Calculated properties

compound & space group & system & functional & remark & lowest resonant phonon-scattering frequency (sharp or broad, from the scattering phase shifts) [THz] \\
\hline
zinc-blende GaAs & F-43m & I on As's site, charge +2 & r2SCAN + T-matrix & not checked against measurements; the defect's scattering is probably a little low; a charged defect's resonance can depend on the cell's size & 3.5 \\
3C-SiC & F-43m & Sc on Si's site, charge -1 & PBEsol (partly with r2SCAN force constants) + T-matrix & not checked against measurements; the defect's scattering is probably a little low; a charged defect's resonance can depend on the cell's size; from a small supercell, whose images affect the defect strongly & 6.0 \\
β-silicon nitride & No. 176 & substitutional phosphorus on the nitrogen site (P$_{\mathrm{N}}$), 6h N site, charge -2, P relaxed off the site & HSE06 (partly with r2SCAN force constants) + T-matrix & not checked against measurements; the defect's scattering is probably a little low; a charged defect's resonance can depend on the cell's size; this method makes the pure crystal's conductivity far too high & 4.6 \\
cubic boron arsenide & No. 216 & substitutional nitrogen on the arsenic site (N$_{\mathrm{As}}$), charge -1, 1 unpaired electron, N relaxed off the site & r2SCAN + T-matrix & not checked against measurements; leaves out scattering by the defect's spin or reorientation & 6.9 \\
bixbyite In2O3 & Ia-3 & Sn on In's site, S6-symmetric In site, charge +1 & r2SCAN + T-matrix & not checked against measurements; the defect's scattering is probably a little low; a charged defect's resonance can depend on the cell's size & 3.7 \\
monoclinic ZrO2 & P21/c & In on Zr's site, charge -1 & PBEsol (partly with r2SCAN force constants) + T-matrix & not checked against measurements; the defect's scattering is probably a little low; a charged defect's resonance can depend on the cell's size; the host's anharmonic force constants fit less well than usual & 8.5 \\
C & Fd-3m & Ni on C's site, charge -1, 3 unpaired electrons & HSE06 (partly with r2SCAN force constants) + T-matrix & not checked against measurements; leaves out scattering by the defect's spin or reorientation; from a small supercell, whose images affect the defect strongly & 8.1 \\
cubic indium phosphide & No. 216 & interstitial fluorine atom (F$_{\mathrm{i}}$), charge -1 & r2SCAN + T-matrix & not checked against measurements; the defect's scattering is probably a little low; a charged defect's resonance can depend on the cell's size & 3.1 \\
monoclinic gallium oxide & - & oxygen monovacancy (V_O), fourfold O site, charge +2 & PBEsol (partly with r2SCAN force constants) + T-matrix & not checked against measurements; the defect's scattering is probably a little low; a charged defect's resonance can depend on the cell's size; a lower structure may have been missed; this charge state may not be the stable one & 3.1 \\
wurtzite zinc oxide & No. 186 & substitutional antimony on the zinc site (Sb$_{\mathrm{Zn}}$), charge +3 & PBEsol (partly with r2SCAN force constants) + T-matrix & not checked against measurements; the defect's scattering is probably a little low; a charged defect's resonance can depend on the cell's size; the change in the bonds probably reaches beyond the atoms calculated & 1.5 \\
silicon-I & - & substitutional copper (Cu$_{\mathrm{Si}}$), charge -1 & HSE06 (partly with r2SCAN force constants) + T-matrix & not checked against measurements; rough, as its electronic state depends on the k-points; the force constants are rough & 2.3 \\
zinc-blende BP & F-43m & Ta on B's site, neutral, 2 unpaired electrons & PBEsol (partly with r2SCAN force constants) + T-matrix & not checked against measurements; leaves out scattering by the defect's spin or reorientation; from a small supercell, whose images affect the defect strongly & 2.2 \\
ZnInGaO4 & R3m & K on In's site, ordered model, charge -2 & r2SCAN + T-matrix & not checked against measurements; the defect's scattering is probably a little low; a charged defect's resonance can depend on the cell's size; the real, disordered material conducts heat much less well & 2.3 \\
wurtzite aluminum nitride & No. 186 & substitutional cobalt on the aluminum site (Co$_{\mathrm{Al}}$), charge -1, 3 unpaired electrons & HSE06 (partly with r2SCAN force constants) + T-matrix & not checked against measurements; the defect's scattering is probably a little low; a charged defect's resonance can depend on the cell's size; leaves out scattering by the defect's spin or reorientation & 5.0 \\
wurtzite indium nitride & No. 186 & substitutional lanthanum on the indium site (La$_{\mathrm{In}}$), neutral & r2SCAN + T-matrix & not checked against measurements & 2.1 \\
zinc-blende AlAs & F-43m & interstitial P, charge -1 & HSE06 (partly with r2SCAN force constants) + T-matrix & not checked against measurements; the defect's scattering is probably a little low; a charged defect's resonance can depend on the cell's size; from a small supercell, whose images affect the defect strongly & 2.1 \\